Formula, Space group, Case, Functional, Remark, Ti-N bond length (most elongated bond of this type) under a tensile strain of 20% [angstrom], Ti-N bond length (most elongated bond of this type) under a tensile strain of 22.5% [angstrom], Ti-N bond length (most elongated bond of this type) under a tensile strain of 25% [angstrom], Ti-N bond length (most elongated bond of this type) under a tensile strain of 27.5% [angstrom], Ti-N bond length (most elongated bond of this type) under a tensile strain of 30% [angstrom], Ti-N bond length (most elongated bond of this type) under a tensile strain of 32.5% [angstrom]
titanium(III) nitride, "Fm-3m, no. 225", "under a constant hydrostatic pressure of 8 GPa, in tension along [111], other stresses relaxed, stress and strain counted from the hydrostatic state", r²SCAN, past the first instability in r2SCAN, 2.200, 2.217, 2.235, 2.253, 2.272, 2.292